Crystal  System  Theory  Remark  Result
bare GaAs(110)  C atom (in C4H10Ga; bonded to 3 H and C; one of 2 alike) of reacted GaEt3 (split into C4H10Ga (on As) and C2H5 (on Ga)), coverage 0.74 per nm²  r2SCAN ΔSCF on r2SCAN+rVV10 geometries  its lab check passed, but had no case like this; other products may be lower  C 1s BE (vs. E_vac of the adsorbate-free surface, one-point calibration to experiment) 289.47 eV
monoclinic ZrO2(001) hydroxylated to 7.5 bridged OH groups/nm²  C atom (in C12H29N3Ta; bonded to 3 H and C; one of 7 alike) of the adsorbed product of the step O-H* + Ta(NtBu)(NEt2)3 → O-Ta(NtBu)(NEt2)2* + HNEt2, coverage 0.93 per nm²  HSE06 ΔSCF on r2SCAN+rVV10 geometries  its lab check passed, but had no case like this; the product may have lower forms  C 1s BE (vs. E_vac of the adsorbate-free surface, one-point calibration to experiment) 289.43 eV
clean (101) face of TiO2 in the anatase structure  C atom (bonded to 3 H and N; one of 6 alike) of intact adsorbed SiH(NMe2)3, coverage 0.86 per nm²  r2SCAN ΔSCF on r2SCAN+rVV10 geometries  its lab check passed, but had no case like this; at best metastable, as a reacted form is lower  C 1s BE (vs. E_vac of the adsorbate-free surface, one-point calibration to experiment) 290.85 eV
β-Si3N4(0001) carrying 6.0 F nm⁻² and 6.0 NH nm⁻²  C atom (in C4H10Al; bonded to 3 H and C; one of 2 alike) of reacted AlEt3 (split into C4H10AlF (with F from the slab, on F) and C2H5 (on Si)), coverage 0.67 per nm²  PBEsol ΔSCF on r2SCAN+rVV10 geometries  its lab check passed, but had no case like this; other products may be lower  C 1s BE (vs. E_vac of the adsorbate-free surface, one-point calibration to experiment) 289.84 eV
clean Co(0001) surface  C atom (bonded to H, 2 C and Mo; C-C 1.45 to 1.46 Å, C-Mo 2.23 Å) of intact adsorbed Mo(C6H6)2, coverage 1.19 per nm²  RPBE ΔSCF on r2SCAN+rVV10 geometries  its lab check passed, but had no case like this; partly dissociated, with a bond stretched by over 18%  C 1s binding energy (referenced to the Fermi level, calibrated to one measured line) 283.78 eV
hydroxylated β-Ga2O3(010) (5.8 terminal OH/nm², 5.8 bridging OH/nm²)  C atom (in C9H17N2Zr; bonded to H, 2 C and Zr; one of 5 alike) of the adsorbed product of the step O-H* + ZrCp(NMe2)3 → O-Zr(C5H5)(NMe2)2* + HNMe2, coverage 0.73 per nm²  HSE06 ΔSCF on r2SCAN+rVV10 geometries  its lab check passed, but had no case like this; the product may have lower forms  C 1s BE (vs. E_vac of the adsorbate-free surface, one-point calibration to experiment) 289.68 eV
hydroxylated hexagonal La2O3(0001), with 10.0 OH per nm²  C atom (in C4H10Al; bonded to 3 H and C; one of 2 alike) of the adsorbed product of the step O-H* + AlEt3 → O-AlEt2* + C2H6, coverage 0.83 per nm²  PBEsol ΔSCF on r2SCAN+rVV10 geometries  its lab check passed, but had no case like this; one of several forms of this termination; the surface is metastable, as it has a lower form; the product may have lower forms; a little less sure, as it converged slowly  C 1s BE (vs. E_vac of the adsorbate-free surface, one-point calibration to experiment) 288.76 eV
pristine p(2×2)-reconstructed Ge(100) with buckled dimers  C atom (in C6H18HfN3; bonded to 3 H and N; C-N 1.45 Å; one of 2 alike) of the adsorbed product of the step Hf(NMe2)3* → Hf(NMe2)2* + NMe2* (earlier: Hf(NMe2)4 dissociates at its bond to NMe2), coverage 0.78 per nm²  HSE06 ΔSCF on r2SCAN+rVV10 geometries  its lab check passed, but had no case like this; the product may have lower forms  C 1s BE (vs. E_vac of the adsorbate-free surface, one-point calibration to experiment) 290.44 eV